| crystal | space group | system | method | remark | result |
|---|---|---|---|---|---|
| silver(I) nitrate | R-3c, no. 167 | - | DD-RSH-CAM | - | calculated minimum direct band gap 6.499 eV |
| L21 ScPt2In | - | - | WC | - | calculated energy gap 0.00 eV |
| Y2ZrC3 | I4/mmm, no. 139 | - | DFT-r2SCAN | - | V/N 15.2 A^3/atom |
| Y2H2SeS3 | Pm, no. 6 | +1.5% uniaxial strain parallel to [010] | rVV10 | - | V/N 22.4 A^3/atom |
| MgAlGaSnAs4 | I-4, no. 82 | under 4 GPa pressure | DFT-HSE06 | - | (V − V0)/V0 -5.474 % |
| Hf2Mo3VC6 | P3m1, no. 156 | at the lattice parameters of Hf2Ta3VC6 | DFT-r2SCAN | - | N(E) within ~0.4 eV of EF 0.458 states/eV per atom |
| LuGaSe2 | R-3m, no. 166 | - | PET-OMat-S (machine-learned potential) | without LO-TO splitting | highest optical phonon frequency at Γ 165 cm-1 |
| ScMoFe4 | F-43m, no. 216 | - | r²SCAN+rVV10 | doubtful | magnetic moment 1.39 Bohr magnetons per atom |
| CaHSCl | P63mc, no. 186 | at the lattice parameters of SrHSCl | DFT-r2SCAN | - | static εr 6.8 |
| AlB2P2As | I-4m2, no. 119 | - | DFT-r2SCAN | - | directionally averaged hole effective mass (harmonic mean) 0.286 mₑ |
| Mg2SeTe | I-42d, no. 122 | - | r²SCAN+D3(BJ)+SOC | - | V/N 29.3 A^3/atom |
| RhNi3 | I4/mmm, no. 139 | - | DFT-r2SCAN | - | formation energy from the elements 0.00 eV atom⁻¹ |
| Ti2AlC | R3m | - | DFT-PBEsol | - | V/N 13.6 A^3/atom |
| TaNbW6 | Cmmm, no. 65 | - | DFT-PBEsol | - | electron-phonon resistivity at 300 K 4.3 μΩ-cm |
| AgHg2InSe2S2 | Cm, no. 8 | - | DFT-HSE06 | - | calculated minimum direct band gap 0.380 eV |
| ZnRh2Pt | I4/mmm, no. 139 | - | DFT-HSE06 | - | calculated energy gap 0.00 eV |